Computed values

1. Al4InSr2Zn3 [P-4m2], neutral V_Al (site 1 of 3), 30-atom cell: r2SCAN meta-GGA N(E) within ~0.4 eV of EF 0.356 states/eV per atom
2. CuHfIrSc(110) [F-43m], 9.1 Å film: vdW-DF3-opt2 work function 4.05 eV
3. CuIn4Ni [P4/mmm]: HSE06 hybrid DFT calculated energy gap 0.00 eV
4. Rh5Ti [Cmmm]: GGA-PBEsol lowest zone-centre optic mode frequency (negative when imaginary) 143.7 cm⁻¹
5. PdTa5 [P-1]: MS-B86bl calculated energy gap 0.00 eV
6. Ti2Pd2InGa [P-6m2], Zr substituting for Ti, 1 in 12: r2SCAN meta-GGA unit cell dimension a 4.545 Å, lattice parameter c 5.489 Å, mean dopant–neighbour distance over the 14 closest atoms 2.968 Å, ΔV_atom/V_atom 1.014 %
7. ZrNi5B2 [Immm], (100) surface, 8.4 Å film: DFT-LDA (remark: doubtful: it includes the strain energy of another functional's geometry) surface energy γ 3.09 J/m^2
8. Ge8SiC [Imm2], neutral C vacancy, 50-atom cell: GFN1-xTB (tight binding) N(E) within ~0.4 eV of EF 0.176 states/eV per atom
9. ZnO2 [Pa-3], Zr substituting for Zn, 1 in 16: MS-PBEl total magnetic moment per cell 2 μB, maximum local spin moment 0.286 μB
10. IrNb [Pmma], Zr_Nb (site 1 of 2), 1 in 12: r2SCAN meta-GGA N(E) within ~0.4 eV of EF 0.832 states/eV per atom
11. BrCl11Cs4Rh2Tl2 [Pm], close pair: r2SCAN meta-GGA calculated largest energy gap near the Fermi level 1.751 eV, calculated E_gap (HOMO-LUMO) 1.751 eV
12. NbCo [Pnma], (001) surface, 5.0 Å film: r2SCAN meta-GGA average distance from each atom to its closest neighbor 2.371 Å, film thickness t from the outermost nuclear positions 3.217 Å, smallest interatomic separation 2.290 Å
13. Br6CdV2, neutral Vac_Br (next to 1 Cd and 2 V) in a sheet, 27-atom cell: r²SCAN+rVV10 (remark: not the ground state; doubtful) conduction band minimum below the vacuum level 5.63 eV
14. CaLu2O4 [Cmcm]: HSE06 hybrid DFT calculated energy gap 4.75 eV
15. C2InMgZr4 [P-6m2]: MVS N(E) within ~0.4 eV of EF 0.473 states/eV per atom
16. ReSiTa [P31m], neutral Re_Si (6-fold site), 27-atom cell, from the pure elements: GGA-PBEsol formation energy E_f 2.98 eV
17. C3Ti2V [I4/mmm], N_C (next to 5 Ti and 1 V), 6.67% N: r2SCAN meta-GGA N(E) within ~0.4 eV of EF 0.366 states/eV per atom
18. Cu5Mg(100) [C2/m], 7.8 Å film: r²SCAN+D3(BJ)-ATM N(E) within ~0.2 eV of EF 0.302 states/eV per atom
19. BaMg5Pt2 [Immm]: r2SCAN meta-GGA unit cell dimension a 4.367 Å, length of lattice vector b 8.147 Å, lattice parameter c 10.61 Å, crystallographic density Dx 5.713 g cm⁻³, average distance from each atom to its closest neighbor 2.775 Å, smallest interatomic separation 2.589 Å
20. Ti2Se3 [P21/m], (010) surface, 3.5 Å film: GAM work function 4.65 eV
21. CoFe6Mn [I4/mmm], neutral V_Fe (next to 2 Co, 4 Fe and 2 Mn), 32-atom cell: GGA-PBEsol N(E) within ~0.4 eV of EF 1.139 states/eV per atom, spin polarisation near the Fermi level 26.91 %, total magnetic moment per cell 63.03 μB, maximum local spin moment 2.271 μB
22. BiSbSeTe2, sheet: PBEsol+D3(BJ) conduction band minimum below the vacuum level 4.70 eV
23. perovskite CrInO3: HSE06 hybrid DFT (remark: not the ground state) formation energy -1.94 eV per atom
24. BrHIY [P-3m1], sheet, 2 layers: HSE06+D3 calculated minimum direct band gap 4.384 eV, directionally averaged hole effective mass (harmonic mean) 0.951 mₑ